Computed values

compound	space group	theory	remark	formation energy [eV/atom]
Na2GdSi4	Ima2	PBE+U	-	-0.07
Sn4Pb9Si3	P3m1	PBEsol	-	0.33
Ru2Co3Si10	I4/mmm, no. 139	LDA	-	-0.50
TaSiC2	P3m1, no. 156	PBE	doubtful: it includes the strain energy of another functional's geometry	0.00
TlGaSeTe	Fmmm	PET-OMat-S (machine-learned potential)	-	-0.47
Li2Ca4ZnCd	R-3m, no. 166	PBE	-	-0.15
TaW2PtSe8	P-6m2, no. 187	LDA	doubtful: it includes the strain energy of another functional's geometry	-0.46
Si2Sb2O	Cmc21, no. 36	PBEsol	-	-0.48
ZrHf2N4	R3m, no. 160	PET-OMAD-S (machine-learned potential)	-	-1.75
In2SiGeO7	Cm	r2SCAN	-	-2.20
CaCuTiO4	I4mm, no. 107	PBE	-	-2.10
BaSr3Ni4F16	Cm, no. 8	PBE+U	-	-3.28